First-principles data

| Formula | Space group | Method | Bulk modulus K [GPa] |
|---|---|---|---|
| Zr-Ir compound Zr3Ir | I-42m | r2SCAN meta-GGA | 127 |